Crystal; Symmetry; System; Method; Result
As₄B₂In₃P; #44; (100) slab, 5.7 Å thin film; r²SCAN; "mean nearest-neighbour distance 2.290 Å; film thickness (nucleus to nucleus) 4.795 Å; separation of the closest pair of atoms 1.925 Å"
AgIn₅Y; #123; point defect Cd(Ag), 1 of 4 replaced; r²SCAN; "lattice parameter a 4.865 Å; unit cell dimension c 7.378 Å; average nearest-neighbor distance at the 8-coordinate dopant site 2.934 Å; lattice volume change on a per-atom basis 1.437 %"